Calculated properties

[RPBE on r²SCAN geometries] Nb2N (space group P-31m), Rh migration by the interstitial mechanism (remark: not checked against measurements; a lower, disordered structure isn't counted): Em in the (001) plane = 0.67 eV, migration energy for three-dimensional diffusion = 1.69 eV, transition-state solution energy of Rh, highest saddle, vs. elemental bulk Rh = 5.81 eV
[PBEsol] diffusion of the B interstitial or interstitialcy along the Σ5 (210)[001] symmetric tilt grain boundary in diamond-cubic Si, Q = 0 (remark: not checked against measurements; a filled level lies in the conduction band, so the defect's own charge may not be the cell's): migration barrier Em, [1-20] direction = 1.11 eV, lowest-direction migration energy relative to bulk = 0.36 eV, migration barrier in the easiest direction minus the bulk's, plus the segregation energy = -0.25 eV
[r2SCAN] hexagonal pentatitanium trisilicide (Ti5Si3) (space group P63/mcm, no. 193), In hopping between interstitial positions (remark: not checked against measurements; a structure wasn't relaxed in its final electronic state): activation energy for migration in the [001] direction = 2.32 eV, Em (3D), upper bound = 5.17 eV, transition-state solution energy of In, highest saddle, vs. elemental bulk In = 4.11 eV, relative energy of the true interstitial configuration, referenced to the most stable configuration with the atom on a host site = 1.07 eV, activation energy for migration as a true interstitial, with no stop on a host atom's site = 1.25 eV
[optB86b-vdW on r²SCAN geometries] cubic IrAl (space group Pm-3m, no. 221), Pd diffusing by the vacancy mechanism, substituting for Al, as a complex with a vacant Al site (remark: not checked against measurements; activation energies built on it missed their lab check): migration energy for three-dimensional diffusion = 3.04 eV, highest transition-state energy among the impurity hops, referenced to the ground-state impurity–vacancy complex = 3.10 eV
[r2SCAN] NiAl (space group Pm-3m), Be migration by the vacancy mechanism, on Ni's site, paired with a vacancy of Ni (remark: not checked against measurements; an upper bound; activation energies built on it missed their lab check): migration energy for three-dimensional diffusion = 2.61 eV, highest transition-state energy among the impurity hops, referenced to the ground-state impurity–vacancy complex = 1.40 eV
[r2SCAN] MoN (space group Pnma), Na migration by the vacancy mechanism, on Mo's site, paired with a vacancy of Mo, axes b < c < a (remark: not checked against measurements; the perfect host can distort, which makes this less sure; a structure wasn't relaxed in its final electronic state; activation energies built on it missed their lab check): activation energy for migration in the [010] direction = 2.77 eV, upper estimate of the hopping barrier for two-dimensional migration within the (100) plane = 2.83 eV, Em (3D), upper bound = 3.30 eV, highest transition-state energy among the impurity hops, referenced to the ground-state impurity–vacancy complex = 1.45 eV
[RPBE on r²SCAN geometries] hexagonal niobium disilicide (NbSi2) (space group P6222, no. 180), Sn hopping between interstitial positions (remark: not checked against measurements): activation energy for migration in the [001] direction = 2.13 eV, migration energy for three-dimensional diffusion = 2.46 eV, transition-state solution energy of Sn, highest saddle, vs. elemental bulk Sn = 6.60 eV
[r2SCAN] TaC (space group Fm-3m), Ir migration by the vacancy mechanism, on Ta's site, paired with a vacancy of Ta (remark: not checked against measurements; activation energies built on it missed their lab check): migration energy for three-dimensional diffusion = 4.68 eV, highest transition-state energy among the impurity hops, referenced to the ground-state impurity–vacancy complex = 2.37 eV
[r2SCAN] Ta4N3 (space group I4/mmm), Cu migration by the interstitial mechanism, vacancy-ordered rock-salt structure (remark: not checked against measurements; the ideal crystal is unstable in this method; a lower path may be missing): Em in the (001) plane = 4.10 eV, Em (3D), upper bound = 4.51 eV, transition-state solution energy of Cu, highest saddle, vs. elemental bulk Cu = 7.55 eV
[PBEsol] interstitial diffusion of H along the (101) twin boundary of MnP-type NiSi (remark: not checked against measurements; some host atoms leave their sites in the lowest form): migration barrier Em, [010] direction = 0.87 eV, migration barrier Em, [-101] direction = 0.94 eV, lowest-direction migration energy relative to bulk = 0.54 eV, migration barrier in the easiest direction minus the bulk's, plus the segregation energy = -0.21 eV
[r2SCAN] Ag (space group Fm-3m), Bi migration by the vacancy mechanism, on Ag's site, paired with a vacancy of Ag (remark: not checked against measurements): migration energy for three-dimensional diffusion = 0.64 eV, highest transition-state energy among the impurity hops, referenced to the ground-state impurity–vacancy complex = 0.44 eV, solute–vacancy binding enthalpy at 0 K (positive when the pair is bound) = 0.26 eV
[optB86b-vdW on r²SCAN geometries] hexagonal vanadium(III) nitride (VN) (space group P-6m2, no. 187), Nb diffusing by the vacancy mechanism, substituting for V, as a complex with a vacant V site (remark: not checked against measurements; activation energies built on it missed their lab check): Em in the (001) plane = 2.99 eV, Em (3D), upper bound = 3.31 eV, highest transition-state energy among the impurity hops, referenced to the ground-state impurity–vacancy complex = 2.97 eV
[PBEsol] zinc blende ZnS (space group F-43m, no. 216), Ag hopping between interstitial positions, path: the lowest for long-range travel, charge +1 (remark: an unconfirmed saddle; not checked against measurements): E_mig = 0.26 eV
[optB86b-vdW on r²SCAN geometries] hexagonal tantalum(III) nitride (TaN) (space group P-62m, no. 189), Be diffusing by the vacancy mechanism, substituting for Ta, as a complex with a vacant Ta site (remark: not checked against measurements; activation energies built on it missed their lab check): activation energy for migration in the [001] direction = 4.41 eV, Em (3D), upper bound = 4.67 eV, highest transition-state energy among the impurity hops, referenced to the ground-state impurity–vacancy complex = 2.36 eV
[r2SCAN] NbN (space group P-6m2), Hf migration by the vacancy mechanism, on Nb's site, paired with a vacancy of Nb (remark: not checked against measurements; activation energies built on it missed their lab check): Em in the (001) plane = 3.12 eV, Em (3D), upper bound = 3.33 eV, highest transition-state energy among the impurity hops, referenced to the ground-state impurity–vacancy complex = 2.67 eV
[PBEsol] wurtzite beryllium monoxide (space group P63mc, no. 186), B hopping between interstitial positions, path: the lowest for long-range travel, charge +3 (remark: depends on the cell's size; not checked against measurements): E_mig = 1.88 eV, pressure derivative of the migration barrier, dE_m/dP = 7.2 Å³, strain derivative of the migration barrier for biaxial strain in the (001) plane (tensile positive) = -156 meV/%, (∂Em/∂ε)_min over orientations, uniaxial stress along [100], tension positive = -95 meV/%, maximum strain derivative of the migration barrier over orientations, uniaxial stress along [100] (tensile strain positive) = -34 meV/%
[r2SCAN] ZrSi2 (space group Cmcm), Nb migration by the vacancy mechanism, on Zr's site, paired with a vacancy of Zr, axes c < a < b (remark: not checked against measurements; activation energies built on it missed their lab check): Em in the (010) plane = 5.34 eV, Em (3D), upper bound = 5.63 eV, highest transition-state energy among the impurity hops, referenced to the ground-state impurity–vacancy complex = 5.34 eV
[RPBE on r²SCAN geometries] tetragonal elemental tantalum (Ta) (space group P42/mnm, no. 136), Fe hopping between interstitial positions (remark: not checked against measurements; activation energies built on it missed their lab check): migration energy for three-dimensional diffusion = 1.21 eV
[r2SCAN] tetragonal moly disilicide (MoSi2) (space group I4/mmm, no. 139), Ca diffusing by the vacancy mechanism, substituting for Si, as a complex with a vacant Si site (remark: not checked against measurements; activation energies built on it missed their lab check): Em in the (001) plane = 1.32 eV, Em (3D), upper bound = 2.28 eV, highest transition-state energy among the impurity hops, referenced to the ground-state impurity–vacancy complex = 0.45 eV
[RPBE on r²SCAN geometries] Mo2C (space group Pbcn), Be migration by the vacancy mechanism, on Mo's site, paired with a vacancy of Mo, axes a < c < b (remark: not checked against measurements; activation energies built on it missed their lab check): activation energy for migration in the [001] direction = 2.39 eV, upper estimate of the hopping barrier for two-dimensional migration within the (010) plane = 2.69 eV, Em (3D), upper bound = 2.85 eV, highest transition-state energy among the impurity hops, referenced to the ground-state impurity–vacancy complex = 1.11 eV
[RPBE on r²SCAN geometries] TiSi2 (space group Cmcm), Ag migration by the interstitial mechanism, axes a < c < b (remark: not checked against measurements): Em in the (010) plane = 1.47 eV, Em (3D), upper bound = 2.19 eV, transition-state solution energy of Ag, highest saddle, vs. elemental bulk Ag = 5.95 eV
[RPBE on r²SCAN geometries] tetragonal iridium(IV) oxide (IrO2) (space group P42/mnm, no. 136), Si diffusing by the vacancy mechanism, substituting for Ir, as a complex with a vacant Ir site (remark: not checked against measurements; activation energies built on it missed their lab check): migration energy for three-dimensional diffusion = 3.66 eV, highest transition-state energy among the impurity hops, referenced to the ground-state impurity–vacancy complex = 2.08 eV
[RPBE on r²SCAN geometries] W (space group Pm-3n), Bi migration by the vacancy mechanism, on W's site, paired with a vacancy of W (remark: not checked against measurements): activation energy for migration in the [010] direction = 3.80 eV, Em (3D), upper bound = 3.91 eV, highest transition-state energy among the impurity hops, referenced to the ground-state impurity–vacancy complex = 2.60 eV, solute–vacancy binding enthalpy at 0 K (positive when the pair is bound) = 1.81 eV
[optB86b-vdW on r²SCAN geometries] Ni2Al3 (space group P-3m1), V migration by the vacancy mechanism, on Ni's site, paired with a vacancy of Ni (remark: not checked against measurements; an upper bound; activation energies built on it missed their lab check): Em in the (001) plane = 2.36 eV, Em (3D), upper bound = 3.14 eV, highest transition-state energy among the impurity hops, referenced to the ground-state impurity–vacancy complex = 1.81 eV